Simulation summary

hexagonal tungsten monocarbide (space group P-6m2), interstitial He (He$_\text{i}$) diffusion / r²SCAN (remark: not checked against measurements) / diffusion barrier along [001] without ZPE correction 1.22 eV / ZPE-corrected diffusion barrier along [001] 1.22 eV
tetragonal tungsten silicide (space group I4/mmm), interstitial P (P$_\text{i}$) diffusion, on the way P takes a site of Si and pushes that atom out / RPBE on rescaled r2SCAN geometries (remark: not checked against measurements; reaching this path from the most stable site may cost more) / diffusion barrier along [001] without ZPE correction 0.96 eV / E$_m$ along [001] (incl. r2SCAN ZPE) 0.94 eV
orthorhombic titanium disilicide (space group Cmcm), interstitial C (C$_\text{i}$) diffusion / r2SCAN+rVV10 on rescaled r2SCAN geometries (remark: not checked against measurements) / diffusion barrier along [001] without ZPE correction 1.71 eV / E$_m$ along [001] (incl. r2SCAN ZPE) 1.67 eV